DFT results

formula & system & method & remark & result \\
\hline
slab of Pca2_1 HfO2(111) in contact on both sides with the (111) surface of short-circuited chromium electrodes & 6-cation-layer film, bcc-Cr strained to the film lattice, abrupt monodomain model, polarization referenced to the cubic fluorite phase & PBEsol on r2SCAN+rVV10 geometries & not checked against measurements; the electrode is strained by up to 5.6%; sensitive to spin & out-of-plane electric field in the film (negative when opposite to the polarization) 2.8 MV/cm \\
short-circuited Pt(110)/ZrO2(001)/Pt(110) capacitor with a monoclinic (P21/c) film & 8-cation-layer film on the polar-phase lattice, 2-fold axis a parallel to the polar phase's long axis, fcc Pt coherently strained to the film, sharp interfaces, monodomain & PBEsol on r2SCAN+rVV10 geometries & not checked against measurements; the electrode is strained by up to 5.3%; an electrode reconstructed & out-of-plane E-field magnitude inside the film 0.8 MV/cm \\
a shorted capacitor of wurtzite Al0.86B0.14N (0001) between Rh(111) electrodes & 8 cation planes thick, ordered alloy with zigzag chains of the rarer cation, fcc Rh strained to fit the film, abrupt single-domain model & LDA on r2SCAN+rVV10 geometries & not checked against measurements & out-of-plane electric field in the film (negative when opposite to the polarization) -4.8 MV/cm \\
short-circuited Mo(110)/ZrO2(001)/Mo(110) capacitor with a polar Pca2_1 film & 8-cation-layer film, bcc-Mo strained to the film lattice, abrupt monodomain model, polarization referenced to the cubic fluorite phase & RPBE on r2SCAN+rVV10 geometries & not checked against measurements & out-of-plane electric field in the film (negative when opposite to the polarization) -0.1 MV/cm \\